Computed values

Compound; Case; Theory; Remark; Reaction energy (electronic) [eV]; Gibbs free energy of reaction at 200 °C and 1 bar partial pressure of each gas [eV]; Gibbs free energy of reaction at 300 °C and 1 bar partial pressure of each gas [eV]; Gibbs free energy of reaction at 400 °C and 1 bar partial pressure of each gas [eV]
molybdenum film growth reaction Mo(C6H6)2(g) + 6 N2H4(g) → Mo(s) + 12 HCN(g) + 12 H2(g); -; r2SCAN+rVV10//rev-vdW-DF2; this method missed its lab check, putting depositions too far uphill; 14.71; -0.43; -2.88; -5.36
reaction Ir(CH2CHCH2)3(g) + 21 N2O(g) → Ir(s) + 9 CO2(g) + 9/2 H2(g) + 21 N2(g) + 3 H2O(g); -; optB88-vdW//rev-vdW-DF2; this method missed its lab check, putting depositions too far uphill; -51.53; -63.75; -65.95; -68.19
reaction Ru(EtCp)(dmpd)(g) + 2 CH3OH(g) → Ru(s) + 7 C2H4(g) + 2 CO(g); dmpd: 2,4-dimethylpentadienyl; RPBE//rev-vdW-DF2; this method missed its lab check, putting depositions too far uphill; 3.70; -1.62; -2.61; -3.58
reaction Rh(acac)(cod)(g) + 3/4 CH3OH(g) → Rh(s) + CH2CO(g) + 5 C2H4(g) + 7/4 CO(g); acac: acetylacetonate, cod: 1,5-cyclooctadiene; rev-vdW-DF2; this method missed its lab check, putting depositions too far uphill; 6.03; 0.48; -0.55; -1.57